Calculated properties

With r2SCAN, we obtain for the Mg-Pd-Au compound Mg₄PdAu₃ (R3̄m) a reflectance at 450 nm of 80 %, a reflectance at 550 nm of 85 %, a reflectance at 633 nm of 82 % and a reflectance at 650 nm of 81 %.
With r2SCAN+rVV10, we obtain for As1 Ba1 O1 Sn1 (P6₃mc) an ε2^inter(3 eV) of 5.8 and an ε2^inter(5 eV) of 4.6.
Calculations on zirconium gallium telluride (Zr₂GaTe) (Cmcm) with r2SCAN+rVV10 yield a 5s orbital population per Te atom (occupied states) of 1.7, an occupied Te 5s band centre relative to EF of -12.24 eV, a 5p orbital population per Te atom (occupied states) of 4.4 and an occupied Te 5p band centre relative to EF of -3.93 eV.
With r2SCAN, we obtain for VRuPd (Cmc21) a reflectance at 450 nm of 63 %, a reflectance at 550 nm of 63 %, a reflectance at 633 nm of 65 % and a reflectance at 650 nm of 65 %.